Task: estimate the DFT-PBEsol result for Li2HF [C2/m].
Answer: mean distance from F to its 6 nearest neighbours 1.996 Å and mean distance from H to its 6 nearest neighbours 2.008 Å